Calculated properties

Q: What does PBEsol give for Hf2PdGe2 (space group P4/mbm)?
A: The average DOS within approximately ±0.4 eV of the Fermi level is 0.397 states/eV per atom.

Task: estimate the SG4 result for a Si_Al center (next to 1 Al) in Ca₅Al₄ (space group C2/m) (site fraction 1/16).
Answer: average DOS within approximately ±0.4 eV of the Fermi level 0.717 states/eV per atom